transition-state theory on optB88-vdW//r2SCAN+rVV10 run on amorphous Al2O3 with 7.2×10¹⁴ OH/cm², reaction O-[C3H9Si]* + MoCp2H2 → O-MoH(C5H5)2* + [C3H9Si]H (MoCp2H2 = bis(cyclopentadienyl)dihydridomolybdenum) at a full inhibitor layer of (dimethylamino)trimethylsilane (bound by SiMe3(NMe2) + H* → SiC3H9* + C2H7N; 2.7 per nm²), 1.11 nm² cell, gas at 10 Pa (remark: not checked against measurements; from a constrained structure, not a true saddle; one patch of a glass that a learned potential made; the slab has a lower form; with estimated vibrations) finished: log10 of the net rate per site in s⁻¹ at 150 °C, for this reaction in the absence of competing ones = -31.9, log10 of the net rate per site in s⁻¹ at 250 °C, for this reaction in the absence of competing ones = -26.0, log10 of the net rate per site in s⁻¹ at 350 °C, for this reaction in the absence of competing ones = -21.9
HSE06 on r2SCAN geometries run on amorphous mixed oxide of indium, gallium and zinc in the atomic proportions 2:3:1, In atom (bonded to 6 O; to 5 O without the defect; 3.76 Å from the defect) at interstitial H (charge -1; as H on metal; nearest metals Ga at 1.5 Å, Ga at 1.9 Å, Ga at 3.1 Å, Ga at 3.6 Å and In at 3.8 Å) (remark: such values missed their lab check, which had only other elements; a learned potential made the glass; usually not the lowest form at this charge; includes a lasting rearrangement of the glass) finished: ¹¹⁵In quadrupole coupling C_Q (eQV_zz/h) = -286 MHz
HSE06 ΔSCF on r2SCAN geometries run on wurtzite GaN, W_i center, charge +4, atom: Ga with 4 N at 1.84 to 2.14 Å, 1 W at 2.42 Å and 3 Ga at 2.59 to 2.70 Å, 2.4 Å from the defect (remark: such values missed their lab check, which had only other elements) finished: Ga 2p core-level shift relative to the perfect crystal = 2.14 eV
optB88-vdW//r2SCAN+rVV10 run on TiN(100) (clean surface), reaction MoO2Cl2 → MoO2Cl* + Cl* at a full inhibitor layer of butylamine (bound by BuNH2 → C4H10N* + ½ H2; 5.6 per nm²), 1.78 nm² cell (remark: not checked against measurements; the inhibitors move aside, over an unknown barrier) finished: reaction energy with the products still adsorbed, referenced to the separated reactants = -3.30 eV
scalar-relativistic ωB97M-V run on pair of neutral In and Au atoms in vacuum, lowest electronic state found, relative to the separate atoms (remark: not checked against measurements) finished: interaction energy at a separation of 0.9 Å = 498.6 eV, interaction energy at a separation of 1 Å = 317.7 eV, interaction energy at a separation of 1.1 Å = 205.5 eV, interaction energy at a separation of 1.2 Å = 134.3 eV, interaction energy at a separation of 1.3 Å = 88.34 eV, interaction energy at a separation of 1.4 Å = 57.28 eV
r2SCAN-D4//ωB97X-D3(BJ) run on gas-phase dissociative electron attachment e⁻ + NbEtCl4 → NbEtCl3 + Cl⁻ (remark: not checked against measurements) finished: thermodynamic energy threshold E_thr at 0 K = -0.20 eV
HSE06 on r2SCAN geometries run on amorphous In-Ga-Zn oxide (In:Ga:Zn = 4:1:1), O atom (bonded to 4 In; 3.13 Å from the defect) at interstitial H (charge -1; as a hydroxyl; nearest metals Zn at 2.3 Å, In at 2.5 Å, In at 2.6 Å, In at 2.6 Å and In at 2.8 Å) (remark: such values missed their lab check; a learned potential made the glass; it may ionize in a larger cell; metals trap two of the electrons, and in HSE06 such forms are almost never as stable as charge +1) finished: oxygen-17 quadrupolar coupling C_Q = -1.82 MHz
r2SCAN+rVV10//rev-vdW-DF2 run on reaction Ti(N(CH3)2)2Cl2* + H* → Ti(N(CH3)2)Cl2* + HN(CH3)2* on Al-terminated γ-TiAl(110) (remark: this method puts whole depositions too far uphill; the slab's lower magnetic state isn't used) finished: reaction energy with each species adsorbed separately = 0.42 eV
RPBE run on O/Co(0001) (single adatom) (remark: not checked against measurements) finished: adsorption energy referenced to the isolated gas-phase atom (negative if bound) = -5.258 eV
PBE0-D3(BJ)//ωB97X-D3(BJ) run on the gas-phase dissociative ionization e⁻ + BH2(NH2) → BH2 + NH2⁺ + 2 e⁻ (remark: not checked against measurements) finished: thermodynamic energy threshold E_thr at 0 K = 17.04 eV
HSE06 on r2SCAN geometries run on low-density non-crystalline InGaZnO4 (mass density 5.24 g/cm³), 24 Zn atoms, defect-free, quenched sample 4 (remark: such values missed their lab check; a learned potential made the glass) finished: avg. ⁶⁷Zn QCC magnitude (C_Q, all sites) = 25.3 MHz, magnitude of the ⁶⁷Zn quadrupole coupling constant C_Q averaged over the 21 atoms with 4 O nearest neighbors = 22.5 MHz
LAK on r2SCAN geometries run on Ga2O3 in the amorphous phase, Ga atom (neighbours O at 1.78, 1.86, 1.87 and 1.89 Å; nearest metal Ga at 3.14 Å; 6.7 Å from the defect) at an O vacancy holding one H (charge 0; as H on metal; the missing O was bonded to 3 Ga; nearest metals Ga at 1.7 Å, Ga at 1.8 Å, Ga at 2.4 Å, Ga at 3.0 Å and Ga at 3.2 Å) (remark: not checked against measurements; a learned potential made the glass; the isotropic part lacks core polarization; this form is never the stable one in HSE06) finished: Ga-69 isotropic HFCC = 28.0 MHz, smallest-magnitude ⁶⁹Ga A-tensor principal value = 24.3 MHz, ⁶⁹Ga hyperfine principal value (intermediate in magnitude) = 24.9 MHz, largest-magnitude ⁶⁹Ga A-tensor principal component = 34.7 MHz